When a Ga atom (bonded to 4 O; 4.00 Å from the defect) at interstitial H (charge -1; as H on metal; nearest metals Ga at 1.7 Å, In at 2.3 Å, Ga at 2.5 Å, In at 2.8 Å and In at 3.1 Å) in indium gallium oxide (amorphous, 1 In per 5 Ga) is calculated with HSE06 on r2SCAN geometries (remark: such values missed their lab check; a learned potential made the glass; usually not the lowest form at this charge), the C_Q(⁷¹Ga) is 10.2 MHz. We ran LC-ωPBE-D3(BJ)/SMD//B3LYP-D4 with no outer waters on the formation of [Fe(C4H4O5)(H2O)4]⁺ from [Fe(H2O)6]³⁺ and C4H4O5²⁻ in aqueous solution with release of 2 H2O (ligand, in any protonation state: L-malate) (remark: the same calculation in ωB97M-V/SMD missed its lab check; the method's mean absolute error on like measurements is 8.8 log units) and found that its log10 of the stability constant at 25 °C is 29.2. When free-standing defect-free H-phase WSe2 monolayer with one Co adatom, at 6% biaxial tensile strain (initial adsorption site, periodic layer of 81 atoms per supercell) is calculated with HSE06+rVV10 on r2SCAN+rVV10 geometries (remark: the spin state depends on the k-mesh), the absolute HOMO level on the vacuum scale, atom side is -4.57 eV and the LUMO energy relative to the vacuum level on the atom's side is -4.27 eV. We ran PBEsol + non-self-consistent spin-orbit coupling on rescaled r2SCAN geometries on a free-standing [110] NW (diameter 1.25 nm) of tetragonal niobium phosphide (NbP) [I41md, #109] (36-atom Nb18P18 repeat unit, axial transport at 300 K) (remark: not checked against measurements; partly reconstructed from the ideal cut; functionals differ widely on its moments; its moments gain little, and may vanish with more k-points; the k-mesh may miscount a channel) and found that its Sharvin conductance is 2.60 G₀, its Sharvin conductance per unit area is 0.168 ×10¹⁵ S/m², its per-area ballistic conductance ratio (G/A)/(G/A)_bulk is 2.60 and its relative conductivity σ/σ_bulk (constant-τ approximation, same τ for both) is 0.716.